Calculated properties

* SrPbTeO6 (space group P312): PET-OMAD-S (machine-learned potential) (remark: without LO-TO splitting) highest optical phonon frequency at Γ 640 cm-1
* Zn2PbSeS3 (space group Cm): SCAN+rVV10 calculated band gap Eg 0.5 eV
* BaSrTiSeS3 (space group P2_1): HSE06 hybrid DFT (remark: doubtful: the cell and its end members may not have kept one structure) ΔH_mix relative to BaSrTiS4 (P21/m) and BaSrTiSe4 (P21/m) 7.991 meV per atom
* Ti2SnS6 (space group P-3m1): DFT (PBEsol) calculated smallest valence-to-conduction band gap at the same k-point 0.458 eV